r²SCAN run on ScPd3Au3 in R-3 finished: average partial charge on scandium by Bader partitioning = 1.71 e, average partial charge on palladium by Bader partitioning = -0.23 e, average partial charge on gold by Bader partitioning = -0.34 e
r²SCAN run on La6PtAg in I4/mmm finished: E_f = -0.36 eV atom⁻¹
r²SCAN run on BaCaZn2In2 in P-3m1 finished: unscreened Drude ħω_p = 3.55 eV, minimum principal-axis bare plasma energy ħω_p,min = 3.23 eV, lowest volume plasmon energy E_p = 10.53 eV, LSPR quality factor −ε′/ε″ (λ = 633 nm) = 0.14, opaque-surface solar absorptance α_sol = 45 %, VLT (10 nm film) = 27 %
r²SCAN+rVV10 run on Rb2KEuCl6 in R-3m finished: μ_0M = 0.20 T
r²SCAN run on Sr2RhAu in P21/m finished: C44 = 24.0 GPa, C55 = 20.3 GPa, C66 = 26.5 GPa, C15 = 1.4 GPa, C25 = -3.9 GPa, C35 = -3.7 GPa
r²SCAN run on Na2Rh2US6 in C2/m finished: VB1–VB2 splitting in the spin channel of the VBM = 0.00 eV
r²SCAN run on LiBi3O4At2 in Amm2 finished: average volume per atom = 21.8 Å3/atom
r²SCAN+U shifted to the HSE06 gap run on cobalt pyrovanadate in C2/m finished: theoretical onset energy in excess of the band gap E_g = 0.20 eV, threshold energy for direct absorption of 10 per micrometer = 2.99 eV, direct absorption coefficient at 589 nm = 0.00 per μm, photovoltaic efficiency limit of a 0.5 μm film from direct optical transitions = 7.1 %